Simulation summary

compound  space group  system  theory  remark  result
rhombohedral tricalcium tungstate  R-3  Ca-site La  HSE06 hybrid DFT  further charges may be stable  ε(1+/0) − Ev 4.11 eV; Ec − ε(1+/0) 0.76 eV
Sr2CoTaO6  Fm-3m  La on Sr's site  DD-RSH-CAM  further charges may be stable  ε(1+/0) − Ev 3.16 eV; Ec − ε(1+/0) 2.51 eV
monoclinic MgPSeS2  C2/m  S-site N  DD-RSH-CAM  further charges may be stable  ε(1+/1-) − Ev 1.27 eV; Ec − ε(1+/1-) 2.81 eV
orpiment (arsenic trisulfide)  -  native As interstitial  HSE06 hybrid DFT  further charges may be stable; From another starting structure this defect rearranged the whole cell, so a lower form exists, its energies are upper limits, and its levels may be wrong  ε(3+/2+) − Ev 0.57 eV; Ec − ε(3+/2+) 2.15 eV; ε(2+/1+) − Ev 0.62 eV; Ec − ε(2+/1+) 2.10 eV; ε(1+/0) − Ev 2.53 eV; Ec − ε(1+/0) 0.19 eV
Ti3O3N2  Cmcm  interstitial N  DD-RSH-CAM  further charges may be stable  ε(3+/1-) − Ev 1.85 eV; Ec − ε(3+/1-) 1.39 eV
β-barium hexafluorozirconate  -  Ba-site K  r²SCAN with HSE06 band edges  further charges may be stable  ε(0/1-) − Ev 2.52 eV; Ec − ε(0/1-) 6.19 eV
tetragonal yttrium niobate  I4_1/a  Y-site Zr  r²SCAN with HSE06 band edges  further charges may be stable  ε(1+/0) − Ev 4.37 eV; Ec − ε(1+/0) 1.08 eV
triclinic SrSi7P10  P1  Sr vacancy  HSE06 hybrid DFT  -  ε(2+/1-) − Ev 0.62 eV; Ec − ε(2+/1-) 0.74 eV; ε(1-/2-) − Ev 0.69 eV; Ec − ε(1-/2-) 0.67 eV
rhombohedral Ga4HgAs4Se  R3m  Ga-site Si, site 3a at 0 0 0.4  HSE06 hybrid DFT  -  ε(1+/0) − Ev 0.98 eV; Ec − ε(1+/0) 0.00 eV
monoclinic strontium metavanadate  C2/m  Sr vacancy  HSE06 hybrid DFT  The perfect crystal gains by a distortion that a defect or a carrier set off in another calculation, so it is probably unstable at 0 K, and these numbers are for the undistorted form  ε(4+/3+) − Ev 0.43 eV; Ec − ε(4+/3+) 3.57 eV; ε(3+/2+) − Ev 1.46 eV; Ec − ε(3+/2+) 2.54 eV; ε(2+/2-) − Ev 1.61 eV; Ec − ε(2+/2-) 2.39 eV
Be2SnGeAs4  I-4  Al on Be's site, site 2c at 0 0.5 0.25  r²SCAN with HSE06 band edges  -  ε(1+/0) − Ev 1.28 eV; Ec − ε(1+/0) 0.03 eV
AgCuCdSiSe4  I-4  Al on Si's site  r²SCAN with HSE06 band edges  -  ε(0/1-) − Ev 0.12 eV; Ec − ε(0/1-) 1.25 eV
monoclinic Ir2GaBiS6  P2_1/m  S vacancy, site 2e at 0.05 0.25 0.8  r²SCAN with HSE06 band edges  further charges may be stable  ε(0/2-) − Ev 0.90 eV; Ec − ε(0/2-) 0.75 eV
monoclinic strontium zinc tungstate  P2_1/c  Sr-site Li  r²SCAN with HSE06 band edges  The perfect crystal gains by a distortion that a defect or a carrier set off in another calculation, so it is probably unstable at 0 K, and these numbers are for the undistorted form  ε(1+/1-) − Ev 0.93 eV; Ec − ε(1+/1-) 3.65 eV
Ag3NSeO3  R3c  C on O's site  r²SCAN with HSE06 band edges  -  ε(2+/1+) − Ev 0.51 eV; Ec − ε(2+/1+) 1.35 eV; ε(1+/0) − Ev 1.01 eV; Ec − ε(1+/0) 0.84 eV
monoclinic Pt3Mg2O8  C2/m  Pt vacancy, site 2a at 0 0 0  r²SCAN with HSE06 band edges  further charges may be stable  ε(2-/3-) − Ev 2.34 eV; Ec − ε(2-/3-) 0.70 eV